formula; space group; case; theory; remark; result
P-decorated Σ5 (210)[001] symmetric tilt grain boundary in bcc Mo; -; solute coverage 1.13 atoms/nm²; DFT (PBEsol); the same calculation in r2SCAN missed its lab check; segregation energy from its most stable site in bulk Mo (negative if bound) (most stable site) -2.29 eV
fcc Cu(111) / Ti-terminated Mn5Si3-type Ti5Si3(10-10) junction; -; stacking from bottom to top, 20:3 coincidence cell, strain ≤ 1.8%, close-packed rows rotated by 3° from one crystal to the next; r2SCAN + Landauer transport; "this method missed its lab check on sharp joins of pure metals; an idealized interface"; "specific resistance of one spin channel alone (spin up) 6.28 fΩ m²; specific resistance of one spin channel alone (spin down) 6.29 fΩ m²"
gaseous SCl⁺; -; triplet, cation of: sulfur monochloride; ωB97X-D3(BJ); -; "Hirshfeld charge on the S atom 0.61 e; Hirshfeld charge on the Cl atom 0.39 e; Hirshfeld spin population on the S atom 1.49; Hirshfeld spin population on the Cl atom 0.51"
InGaZnO4 (amorphous, low density, 5.53 g/cm³); -; "Ga atom (bonded to 4 O; 3.82 Å from the defect) at an O vacancy (charge +2; the missing O was bonded to 1 Ga and 2 Zn; nearest metals Zn at 2.3 Å, Ga at 2.3 Å, Ga at 3.0 Å, Zn at 3.2 Å and Ga at 3.8 Å)"; r2SCAN meta-GGA; "such values missed their lab check; a learned potential made the glass; includes a lasting rearrangement of the glass"; "quadrupole coupling C_Q of ⁷¹Ga -20.5 MHz; field-gradient asymmetry η 0.43"
w-aluminum nitride; -; As_i, direction-averaged, q = -1, n_def = 1e20 cm⁻³, carrier-phonon scattering not included; PBEsol (partly with r2SCAN force constants) + T-matrix and Boltzmann transport; "the same calculation in r2SCAN missed its lab check on dopants that give free carriers; the defect's scattering is probably a little low; rough, as an atom is too loosely held to be harmonic"; "lattice thermal conductivity at 300 K (free paths limited by boundaries to 20 nm) 22.6 W/(m K); lattice thermal conductivity at 300 K (free paths limited by boundaries to 100 nm) 38.7 W/(m K); lattice thermal conductivity at 300 K (free paths limited by boundaries to 1000 nm) 50.1 W/(m K)"
gas-phase dissociative ionization e⁻ + CH2=C=O → CO⁺ + CH2 + 2 e⁻; -; parent molecule: ketene; r2SCAN-D4//ωB97X-D3(BJ); -; thermochemical threshold energy at 0 K 17.33 eV
a free-standing (110) film of 7 cation layers cut from polar orthorhombic (Pca21) ZrO2; -; polar axis c, bare; one-shot HSE06 on r2SCAN+rVV10 orbitals and geometries; "this method missed its lab check; the k-mesh can miss a band edge"; "ionisation energy (from the bulk band edge, face with the higher vacuum level) 7.00 eV; ionisation energy (from the bulk band edge, face with the lower vacuum level) 6.85 eV"
gas-phase reaction ScCp2(OH) → ScCp2 + OH; -; -; a collision-limit estimate on r2SCAN-D4//PBE0-D3(BJ); not checked against measurements; "log10 of an upper bound on the high-pressure rate constant in s⁻¹ (200 °C) -35.3; log10 of an upper bound on the high-pressure rate constant in s⁻¹ (300 °C) -26.1; log10 of an upper bound on the high-pressure rate constant in s⁻¹ (400 °C) -19.7"
clean Si(001)-2×1; -; reaction SnH4(g) → SnH3* + H* (dissociative adsorption) at the two atoms of one dimer (bare Si and bare Si), 2.36 nm² cell; RPBE//r2SCAN+rVV10; not checked against measurements; "adsorption energy before reaction (negative if bound) -0.21 eV; reaction energy (from the separated reactants to the product) -1.92 eV"
tetragonal tungsten disilicide; I4/mmm; Sc on W's site at the stacking fault on (110), rigid-body shift (1/4)[1-11]; r2SCAN meta-GGA; -; "Bader charge of Sc (on the site nearest the fault plane) 1.28 e; distance from Sc to its nearest atom (on the site nearest the fault plane) 2.577 Å; Bader charge of Sc (far from the fault) 1.29 e; distance from Sc to its nearest atom (far from the fault) 2.605 Å; relaxation volume (far from the fault) 6.0 Å³"
methylated amorphous SiO2 with 2.8 Si-CH3/nm² and 1.4 OH/nm² (model of SiOCH); -; reaction OH* + nPrCOOH → C4H7O2* + H2O (nPrCOOH = butanoic acid), A = 1.45 nm² per cell; optB88-vdW//r2SCAN+rVV10; "not checked against measurements; one patch of a glass that a learned potential made; the slab may have a lower form"; "reaction energy (from the separated reactants to the adsorbed products) -0.61 eV; reaction energy (from the separated reactants to the separated products) -0.19 eV; desorption energy of the gaseous product 0.43 eV"
interfacial O vacancy in the SiO2/Si(001) model 2; -; 5.0 Å into the amorphous SiO2 from interface 1, total charge 0, reaction: Si-Si + H2O → Si-OH + H-Si; r2SCAN meta-GGA; "one path at one site in one model; may include a change elsewhere in the stack; not checked against measurements"; "forward barrier 1.34 eV; reverse barrier 3.01 eV; reaction energy (final less initial state) -1.68 eV"
gas-phase reaction Ru(tmm)(CO)2 + Si(OOH)(OSiH3)3 → RuH(OOSi(OSiH3)3)(tmm)(CO)2; -; "second reactant: a molecular model of a hydroperoxide; surface modeled: silica; tmm: trimethylenemethane"; PBE0-D3(BJ)//ωB97X-D3(BJ); "not checked against measurements; the pair has a much lower bound form, so the molecule may stay on the site instead; a species has a lower, rearranged form"; reaction enthalpy at 298 K 14.2 kJ/mol
reaction Ru(C2H4)Cp(CO)2* → RuCp(CO)2* + C2H4* on Ru(0001); -; -; harmonic transition-state theory on rev-vdW-DF2; "this method missed its lab check on barriers; the barrier may be far too high, as the path may not begin at the reactant's lowest pose"; "log10 of the forward rate constant in s⁻¹ (200 °C) -0.1; log10 of the forward rate constant in s⁻¹ (300 °C) 2.1; log10 of the forward rate constant in s⁻¹ (400 °C) 3.6; log10 of the backward rate constant in s⁻¹ (300 °C, per site at unit coverages) 1.1"
hydroxyl-terminated α-Al2O3(0001) (15.3 μ-OH/nm²); -; gain peak (mostly the antisymmetric Si-H stretch of SiH3 bonded to O) in the infrared difference spectrum (after less before, reacting groups only, field normal to the surface, 20 cm-1 line width) of the step O-H* + SiH3(NSi2H6) → O-SiH3* + disilazane, in-plane cell area of 1.4 nm²; r2SCAN+rVV10; "not checked against measurements; the product may have lower forms"; infrared intensity gained (per cell, as that of one line of the same height) 1.4 km/mol
gaseous SeH(tBu); -; -; PBE0-D3(BJ); -; "Se-H distance (centre to ligand) 1.467 Å; Se-C distance (centre to ligand) 1.985 Å; intrinsic atomic orbital charge on the central Se -0.07 e; Bader charge on the central Se 0.12 e"
gas-phase dissociative ionization e⁻ + GaHMe2 → GaMe2⁺ + H + 2 e⁻; -; -; CCSD(T)//ωB97X-D3(BJ); not checked against measurements; thermochemical threshold energy at 0 K 9.41 eV
beta-silicon nitride; -; Sb_Si, total spin moment of 0 μB in the -1 charge state and 1 μB in the -2 charge state; HSE06 hybrid DFT; it has rearranged away from the named sites; "transition level above valence band (-1/-2) 5.05 eV; transition level below conduction band (-1/-2) 0.72 eV"
wurtzite zinc oxide; P6_3mc; (Va_Zn–Va_O) defect complex, charge +2, spin 1, about Cs symmetry, nucleus: Zn with 4 O at 1.90 to 2.00 Å, 4.69 Å from the atom with the most spin; HSE06 hybrid DFT; the isotropic part lacks core polarization; "isotropic ⁶⁷Zn hyperfine coupling a -1.94 MHz; axial ⁶⁷Zn hyperfine coupling b (A∥ = a + 2b) 0.20 MHz"
gas-phase reaction Al(iBu)Cl2 → AlHCl2 + Me2C=CH2; -; -; transition-state theory on CCSD(T)//PBE0-D3(BJ); not checked against measurements; "log10 of the high-pressure rate constant in s⁻¹ (200 °C) -1.8; log10 of the high-pressure rate constant in s⁻¹ (300 °C) 0.7; log10 of the high-pressure rate constant in s⁻¹ (400 °C) 2.5"
an isolated pair of neutral Sn and Bi atoms; -; lowest electronic state found, head-on collision, by centre-of-mass energy; scalar-relativistic Hartree-Fock; not checked against measurements; "distance of closest approach (at 300 eV) 1.050 Å; distance of closest approach (at 1000 eV) 0.785 Å; distance of closest approach (at 3000 eV) 0.575 Å"
gas-phase ion-pair formation e⁻ + C4F10 → n-C4F9⁺ + F⁻ + e⁻; -; parent molecule: decafluorobutane; ωB97M-V//ωB97X-D3(BJ); not checked against measurements; thermochemical threshold energy at 0 K 10.83 eV
MoCl adsorbed on the Si-terminated (10-11) surface of hexagonal MoSi2; -; -; rev-vdW-DF2; this method missed its lab check; formation energy (against Mo(s), HCl(g) and H2(g)) -1.01 eV
initially bare bixbyite In2O3(111), after adsorbing 5.1 HF per nm²; -; 1.78 nm² cell; r2SCAN+rVV10; a rebuilt layer, which a real surface needn't reach; shift of the vacuum level from the unmodified surface (against the potential deep in the slab) 0.09 eV